First-principles data

vacant indium site near the boundary between the Al2O3 overlayer and arsenic-terminated In0.5Ga0.5As(001), 8.4 Å into In0.5Ga0.5As from interface 2, lower As-terminated (001) In0.5Ga0.5As against Al2O3, site bonded to 4 As / HISS (remark: one site in one model; a metastable level in HSE06; a broken-symmetry spin state; the same calculation in HSE06 missed its lab check) / (-1/-2) charge transition level above the VBM of In0.5Ga0.5As: 0.54 eV
wurtzite GaN, interstitial W, charge +2, spin 1, about Cs symmetry, nucleus: Ga with 4 N at 1.92 to 1.97 Å, 3.29 Å from the atom with the most spin, mean of 2 alike / PBEsol on HSE06 geometries (remark: the sign means little, as η is near 1) / ⁶⁹Ga quadrupole coupling constant: 12.9 MHz
near-interface Si vacancy at nitrided SiO2 on the polar faces of 4H-SiC, 3.2 Å into the 4H-SiC from interface 1, the Si face, (0001), of 4H-SiC against nitrided SiO2, at a site bonded to 4 C / DFT-HSE06 (remark: one site in one model; a metastable level; the defect moves or rebonds away from this site; a broken-symmetry spin state; this method missed its lab check; includes rebonding) / vertical charge transition level (charge 0 to -1) above the valence-band maximum of 4H-SiC: 3.09 eV / relaxation energy after the vertical transition from charge 0 to -1: 0.88 eV / vertical charge transition level (charge -1 to 0) above the valence-band maximum of 4H-SiC: 1.06 eV / relaxation energy after the vertical transition from charge -1 to 0: 1.15 eV / ΔQ = (Σ mi ΔR_i²)^½ between charge states 0 and -1: 10.5 amu^½ Å
bare InP(110), Cl atom (in Cl3Si; bonded to Si; Cl-Si 2.03 Å; one of 4 alike) of the adsorbed product of the step Si2Cl6 → SiCl3* + SiCl3* (SiCl3 = trichlorosilyl), coverage 0.68 per nm² / r2SCAN ΔSCF on r2SCAN+rVV10 geometries (remark: not checked against measurements; the product may have lower forms) / EB(Cl 2p3/2) − EB(Cl 2p3/2, Cl bonded to Si in Si2Cl6 gas): -1.35 eV / initial-state term of ΔEB(Cl 2p3/2) relative to Cl attached to Si in Si2Cl6 gas: 0.07 eV / final-state effect on the Cl 2p3/2 core-electron binding energy shift from Cl bonded to Si in gaseous Si2Cl6: -1.42 eV
Ca/Ti co-substituted wurtzite GaN with cation-site fractions of 16.7% Ca and 16.7% Ti, (0001) epitaxial film, biaxial strain of +2%, alloy modelled by one Ga32Ca8Ti8N48 SQS, spatially uniform P reversal passing through hexagonal BN-like layers / r2SCAN+rVV10 / average anion displacement relative to the cations: 1.120 Å / effective charge of an anion over its travel: -3.15 e
Te-doped BAs (F-43m, 3.12% of As sites substituted, 1.1×10²¹ cm⁻³), neutral dopants in a periodic supercell, undoped r2SCAN lattice parameters, without SOC / LAK on r2SCAN geometries (remark: the same calculation in HSE06 missed its lab check) / optical mass m_opt of the unperturbed host bands filled to the same electron concentration: 0.376 m0 / unscreened plasma energy Ep for an equal density of conduction electrons in the frozen band structure of the undoped crystal: 2.04 eV
Si4O5N2 on Si(001), O atom (bonded to 2 Si at 1.61 to 1.64 Å with an angle of 147°; 2.4 Å from the defect's centre; 0.6 Å into the amorphous Si4O5N2 from the interface) at a regular Si-Si bond with added F (charge 0; spin moment 1 μB; 0.9 Å into the Si from the interface) in a stack / PBEsol ΔSCF on HSE06 geometries (remark: atoms' shifts narrowly missed their lab check; one small model of the interface; a bond of the stack has broken) / O 1s chemical shift due to initial-state effects, relative to the same atom in the defect-free system: -0.16 eV / final-state relaxation contribution to the O 1s BE shift vs. the same atom with no defect: 0.13 eV
wurtzite AlN (P63mc), Sc on Al's site next to Y on Al's site, charge -1, spin 1/2, about C1 symmetry, nucleus: Al with 4 N at 1.86 to 1.93 Å, 3.04 Å from the atom with the most spin / DD-PBE0 on HSE06 geometries / ²⁷Al quadrupolar coupling constant: -4.03 MHz / local spin population from Voronoi analysis: 0.112 electrons
amorphous multicomponent oxide with In, Ga and Zn cations in a mole ratio of 1:2:1, In atom (bonded to 6 O at 2.06 to 2.59 Å), sample 8, generated by quenching, no defect introduced / HSE06 on r2SCAN geometries (remark: such values missed their lab check, which had only other elements; a learned potential made the glass) / ¹¹⁵In quadrupolar coupling constant C_Q: 221 MHz
gaseous NiH(Me-amd), Me-amd: N,N'-dimethylacetamidinate / PW6B95-D3(BJ)//ωB97X-D3(BJ) (remark: the singlet is spin-contaminated, so the true gap may be twice this) / ΔEST (singlet minus triplet): 19.1 kJ/mol
Ge3N4 (P63/m), β-Si3N4-type structure, in tension along [0001], other stresses relaxed / RPBE (remark: not checked against measurements) / engineering tensile strain at peak stress: 22.5 %
2H-MoS2 (#194), S-site Cl, spin magnetic moments of 0 and 1 μB in charge states +1 and 0, respectively / DFT-HSE06 / ΔQ in the one-dimensional configuration coordinate diagram (+1/0): 1.87 amu^½ Å / maximum atomic displacement between charge states +1 and 0: 0.18 Å
tetragonal SrTiO3, O-site F adjacent to Ti-site Mg, charge 0, spin 1/2, on the O site with 4 Sr and 2 Ti at a mean 2.49 Å, about C1 symmetry, nucleus: F with 1 Mg at 2.02 Å, 1 Ti at 2.13 Å and 2 Sr at 2.63 Å, part of the defect, 2.84 Å from the atom with the most spin / PBEsol on HSE06 geometries (remark: this charge is never the stable one; some of the distortion may be the host's own) / local spin population from Voronoi analysis: -0.001 electrons
amorphous indium gallium oxide with an atomic In:Ga ratio of 2:1, O atom (bonded to 1 In and 3 Ga at 1.89 to 2.16 Å), sample 4, generated by quenching, no defect introduced / HSE06 on r2SCAN geometries (remark: such values missed their lab check; a learned potential made the glass) / oxygen-17 quadrupolar coupling C_Q: 2.80 MHz
α-cristobalite SiO2(101) surface with 4.9 single silanol groups per nm², band of the symmetric Si-O stretch of O bonded to C and Si (mixed with the skeletal bend at Si bonded to C and three O; one mode per cell) at the reacting site after the step O-H* + SiPh(OMe)3 → O-SiPh(OMe)2* + MeOH, lateral cell size 1.6 nm² / DFT-PBEsol (remark: another conformer than in r2SCAN+rVV10; the product may have lower forms) / average length of the stretching bonds: 1.656 Å
reactant complex of the gas-phase ligand exchange Ru(Me-amd)2(CO)2 + SiH2I2 → Ru(Me-amd)I(CO)2 + SiH2IN(C(CH3)(NCH3))(CH3), singlet; Me-amd: N,N'-dimethylacetamidinate / ωB97X-D3(BJ) / Si–N distance (bond formed in the reaction): 1.77 Å / Mayer bond order of the new Si–N bond made by the reaction: 0.92